When the S_O-Sr_Hf complex in monoclinic hafnium oxide (in its lowest form at each charge) is calculated with DFT-HSE06 (remark: not checked against measurements), the defect relaxation volume in charge state +2 at E_F = E_VBM is 17.6 Å³, the V_rel (q = +2, E_F = CBM) is 17.7 Å³, the ∂E^f/∂ε_biax, (001) plane, tensile ε > 0, q = +2, E_F = VBM is -376 meV/% and the dE_f/dε (uniaxial stress ∥ [100], tensile ε > 0, q = +2, E_F = E_VBM) is -120 meV/%.